Formula & Symmetry & System & Theory & Remark & Result \\
\hline
B1 MgO & - & Sc–vacancy complex (Sc_{Mg}–V_{Mg}), charge +1, spin 1, about C2v symmetry, nucleus: Mg with 6 O at 2.06 to 2.12 Å, 2.12 Å from the atom with the most spin & PBEsol on HSE06 geometries & HSE06, which gave the structure, may spread the hole too far; the isotropic part lacks core polarization & A_iso(²⁵Mg) 1.75 MHz; ²⁵Mg axial hyperfine parameter b (A∥ = a + 2b) 0.08 MHz \\
S on As's site in free-standing monolayer arsenene (buckled honeycomb) & - & - & dielectric-dependent range-separated hybrid r2SCAN & such values missed their lab check & charge-state transition level (+/0) referenced to the VBM 1.19 eV; charge-state transition level (+/0) under the CBM 1.90 eV; (+1/0) charge transition level relative to the vacuum level -5.11 eV; charge-state transition level (0/−) referenced to the VBM 2.31 eV; charge-state transition level (0/−) under the CBM 0.78 eV; (0/-1) charge transition level relative to the vacuum level -3.99 eV \\
zirconium replacing one molybdenum atom 1.7 Å beneath the silicon-terminated (10-11) face of hexagonal MoSi2 & - & - & r2SCAN+rVV10 on rescaled rev-vdW-DF2 geometries & the same calculation in rev-vdW-DF2 missed its lab check on pure metals & energy to replace one molybdenum atom with zirconium using the elemental solids as reservoirs -0.56 eV; energy of the impurity at this site relative to the same kind of site 4.6 Å deep (negative means more stable here) -0.86 eV \\
OsAl & Pm-3m & free-standing 0.59 nm diameter [100] nanowire, 6 atoms per repeat, as Al3Os3, 300 K, current along the wire & PBEsol on rescaled r2SCAN geometries & not checked against measurements; its moments gain little, and may vanish with more k-points & ballistic Landauer conductance at μ − EF = -0.2 eV 5.20 G₀; ballistic Landauer conductance at μ − EF = -0.1 eV 5.55 G₀; ballistic Landauer conductance at μ − EF = +0.1 eV 4.13 G₀; ballistic Landauer conductance at μ − EF = +0.2 eV 2.88 G₀ \\
4H-SiC & P63mc & Si–vacancy complex (Si_{C}–V_{C}), hk configuration on C sites, total magnetic moment 0 μ_B for q = 0 and 1 μ_B for q = -1 & HISS + one-dimensional multiphonon theory with HSE06 coupling & such values missed their lab check badly, and real capture can be far faster & electron capture cross-section σn at 300 K via direct multiphonon emission, defect charge q = 0 before capture 5e-16 cm² \\
Si3N4(0001) (β phase) covered by NH2 at 6.0 per nm² and NH at 6.0 per nm² & - & etch step (*N)2(*NH)SiF + HF(g) + NH3(g) → (*N)(*NH)SiF2 + *NH + NH3(g) (HF breaking the Si-N back bond (to *N), with NH3 as the proton's relay), surface unit cell of 1.50 nm² & r2SCAN+rVV10 & not checked against measurements; a better way to the gas may need less & E_des(product) 0.22 eV \\
In-Ga-Zn oxide (amorphous, 5:1:3 metal atomic ratio) & - & Zn atom (bonded to 4 O; 3.88 Å from the defect) at interstitial H (charge -1; as a hydroxyl; nearest metals Zn at 2.3 Å, In at 2.6 Å, Ga at 2.8 Å, In at 2.9 Å and Zn at 3.0 Å) & r2SCAN & such values missed their lab check; a learned potential made the glass; it may ionize in a larger cell; metals trap two of the electrons, and in HSE06 such forms are almost never as stable as charge +1; the sign means little, as η is near 1 & ⁶⁷Zn NMR quadrupolar coupling parameter C_Q -21.1 MHz; asymmetry parameter η of the electric field gradient tensor 0.97 \\
hydroxylated (001) face of anatase-phase TiO2 bearing 4.7 terminal OH groups per square nanometer & - & I atom (in HI2OTi; bonded to Ti; accepting an H bond from O; one of 2 alike) of the adsorbed product of the step O-TiI3* + H2O → O-TiI2(OH)* + HI (earlier: TiI4 binds at O-H and loses I as HI), adsorbate coverage of 0.78 per nm² & r2SCAN on r2SCAN+rVV10 geometries & the real surface's full reconstruction is left out; the product may have lower forms & ground-state Bader charge of I -0.50 e; q_Bader(I) with the core hole (hole charge included) 0.13 e; number of electrons gained by the adsorbate on core-hole formation from Bader analysis, which overestimates the charge transfer 0.27 \\